Calculated properties

DFT (PBE) gives ordered CsI₀.₂₅Br₀.₇₅ in Im-3m, cubic a bulk modulus B_0 of 17 GPa. PBEsol+SOC predicts that ScGe in Cmcm, orthorhombic (remark: doubtful) has a Fermi-surface average of v_F of 4.505 10⁵ m/s.